With r²SCAN+rVV10, we obtain for La/Sc co-doped CaTiO<sub>3</sub> perovskite (1 La replacing Ca and 1 Sc replacing Ti per 8 f.u.) (one quasi-random cell, stress-free, space group P1, pseudocubic axes a ≤ b ≤ c) (remark: not checked against measurements) a cell length a of 3.835 Å, a b-axis lattice constant of 3.846 Å, a c of 3.848 Å and a cell volume divided by the number of formula units of 56.76 Å³.

With r²SCAN+rVV10, we obtain for rutile TiO2 with 3 Sb for Ti and 1 Li for Ti in 16 formula units (lowest arrangement found, stress-free, space group C2, the ideal rutile cell's axes a ≤ b) (remark: not checked against measurements; the rutile cell can't hold a distortion that may lower it) a cell length a of 4.610 Å, a b-axis lattice constant of 4.613 Å, a c of 2.987 Å, a cell volume divided by the number of formula units of 31.76 Å³ and a maximum angular distortion of the unit cell from 90° of 0.4 degrees.

With r2SCAN meta-GGA, we obtain for polar orthorhombic (Pca21) HfO2 with Sn on 6.25% of the cation sites ((001) film at 0% biaxial strain, one quasi-random Hf30Sn2O64 cell) (remark: not checked against measurements) an a-axis lattice parameter of 5.255 Å, a b lattice parameter of 5.027 Å and a lattice parameter c of 5.062 Å.

With HSE06 hybrid DFT, we obtain for polar orthorhombic (Pca21) HfO2 with Y on 6.25% of the cation sites and V on 6.25% of the cation sites (stress-free, one quasi-random Hf28Y2V2O64 cell) (remark: not checked against measurements) an a-axis lattice parameter of 5.310 Å, a b lattice parameter of 5.037 Å and a lattice parameter c of 5.074 Å.